Calculated properties

Q: What does vdW-DF-cx give for Co substituting for Au in beta-Ti3Au (Pm-3n) (12.5% Co)?
A: The DOS within ~0.4 eV of EF is 1.186 states/eV per atom.